formula & symmetry & method & min. optical phonon freq. at Γ (imag. as negative) [cm-1] \\
\hline
LaAgGa2Al & I-4m2, No. 119 & r²SCAN & 65.74 \\